DFT results

Ga2SSeTe [Cm], chlorine substituting for sulfur (ClS), 1 of 6 replaced
functional: PET-OMat-S (machine-learned potential)
substitution energy E_sub: 0.02 eV

ordered CuAlS1.5Se0.5 [C2], zinc substituting for aluminum (ZnAl), 1 of 8 replaced
functional: DFT-LDA
remark: doubtful: it includes the strain energy of another functional's geometry
substitution energy E_sub: 1.35 eV

BaGa2Ni [Cmcm], iron substituting for nickel (FeNi), 1 of 8 replaced
functional: BEEF-vdW
remark: doubtful: it includes the strain energy of another functional's geometry
substitution energy E_sub: 1.04 eV

BaGa6Mg2 [Immm], zinc substituting for gallium (ZnGa) (3-fold site), 1 of 24 replaced
functional: PET-OMat-S (machine-learned potential)
substitution energy E_sub: 0.12 eV

B20 CoSi [P213], niobium substituting for silicon (NbSi), 1 of 16 replaced
functional: r²SCAN
substitution energy E_sub: 1.67 eV

HfMgMnSe4 [Imma], bismuth substituting for manganese (BiMn), 1 of 4 replaced
functional: PET-OMat-S (machine-learned potential)
substitution energy E_sub: 0.62 eV

gamma-N3Nb4 [I4/mmm], silver substituting for niobium (AgNb) (5-fold site), 1 of 20 replaced
functional: r2SCAN+SOC
substitution energy E_sub: 3.25 eV

ordered W0.5Mo0.5STe [P21/m], bismuth substituting for molybdenum (BiMo), 1 of 4 replaced
functional: r2SCAN+D3(BJ)
substitution energy E_sub: 3.54 eV

FrScSe2 [P63/mmc], rubidium substituting for francium (RbFr), 1 of 8 replaced
functional: r²SCAN
substitution energy E_sub: -0.16 eV

Ag2Cu [P4/nmm], palladium substituting for silver (PdAg) (13-fold site), 1 of 16 replaced
functional: GGA-PBEsol
substitution energy E_sub: -0.38 eV

Ge6Sn [Imm2], arsenic substituting for germanium (AsGe) (site 2 of 7), 1 of 24 replaced
functional: r²SCAN
substitution energy E_sub: 0.58 eV

YBiO3 [C2/c], Sn substituting for Bi, 1 in 8
functional: SevenNet-l3i5 (machine-learned potential)
substitution energy E_sub: 0.28 eV

Ag2In2GeO6 [C2/m], N substituting for O (4-fold site), 1 in 18
functional: SevenNet-0 (machine-learned potential)
substitution energy E_sub: 3.55 eV

ordered In0.5Ga0.5MnO3 [R3], fluorine substituting for oxygen (FO) (3-fold site), 1 of 24 replaced
functional: HSE
remark: doubtful: it includes the strain energy of another functional's geometry
substitution energy E_sub: -1.44 eV

AlNTi2 MAX phase, selenium substituting for nitrogen (SeN), 1 of 8 replaced
functional: BEEF-vdW
remark: doubtful: it includes the strain energy of another functional's geometry
substitution energy E_sub: 4.74 eV

CdHgTe3Zn [P3m1], indium substituting for zinc (InZn) (site 2 of 2), 1 of 8 replaced
functional: PBEsol+D3(BJ)
remark: doubtful: it includes the strain energy of another functional's geometry
substitution energy E_sub: 0.68 eV

BaPt2P3 [P21/c], Co substituting for Pt (site 1 of 3), 1 in 8
functional: GGA-PBEsol
substitution energy E_sub: 1.25 eV

Ca2Pd3AgSb4 [C222], Zn substituting for Pd (5-fold site), 1 in 9
functional: PET-OMat-S (machine-learned potential)
substitution energy E_sub: 0.97 eV

LaCuPdSb2 [Cmme], Bi substituting for Sb (4-fold site), 1 in 12
functional: PET-OMAD-S (machine-learned potential)
substitution energy E_sub: 0.41 eV

InO2Ti4Zn [P-6m2], manganese substituting for titanium (MnTi) (site 1 of 2), 1 of 16 replaced
functional: HSE
remark: doubtful: the cells may be in different spin or electronic states, so their differences needn't come from the stated change
substitution energy E_sub: 0.77 eV

BNiRh2Sc [P4/mmm], manganese substituting for rhodium (MnRh), 1 of 12 replaced
functional: HSE
remark: doubtful: it includes the strain energy of another functional's geometry
substitution energy E_sub: 2.46 eV

Ba4RhO6 [I4/mmm], La substituting for Ba (6-fold site), 1 in 12
functional: PET-OMat-S (machine-learned potential)
substitution energy E_sub: -2.48 eV

hexagonal B2Nb, magnesium substituting for niobium (MgNb), 1 of 8 replaced
functional: OFR2
remark: doubtful: it includes the strain energy of another functional's geometry
substitution energy E_sub: 1.02 eV

Ti3TaGa2C2 [P3m1], Cl substituting for C (next to 6 Ti), 1 in 8
functional: r2SCAN+SOC
remark: doubtful
substitution energy E_sub: 1.80 eV

AlCl4Cs [Pnma], sulfur substituting for chlorine (SCl) (site 1 of 3), 1 of 32 replaced
functional: r²SCAN
substitution energy E_sub: 2.96 eV

ordered Cd0.8Hg0.2S0.6Te0.4 [Cm], selenium substituting for tellurium (SeTe) (next to 2 Cd and 2 Hg), 1 of 6 replaced
functional: PET-MAD-S 1.6 (machine-learned potential)
substitution energy E_sub: -0.32 eV

CuNbPd6 [P4/mmm], cobalt substituting for copper (CoCu), 1 of 4 replaced
functional: BEEF-vdW
remark: doubtful: it includes the strain energy of another functional's geometry
substitution energy E_sub: 0.64 eV

GdInO3 [P63cm], F substituting for O (site 4 of 4), 1 in 18
functional: SevenNet-l3i5 (machine-learned potential)
substitution energy E_sub: -0.73 eV

BiO6Sn2Ta [R3], gallium substituting for tin (GaSn) (site 2 of 2), 1 of 8 replaced
functional: r2SCAN+rVV10
substitution energy E_sub: 0.57 eV

AlO3Sc perovskite [Pnma], molybdenum substituting for aluminum (MoAl), 1 of 8 replaced
functional: GGA-PBEsol
substitution energy E_sub: 5.16 eV

OsSi [Pm-3m], Cu substituting for Os, 1 in 16
functional: HSE
substitution energy E_sub: 2.64 eV

AlCuNiZn [P4mm], lead substituting for aluminum (PbAl), 1 of 8 replaced
functional: PET-OMat-S (machine-learned potential)
substitution energy E_sub: 2.68 eV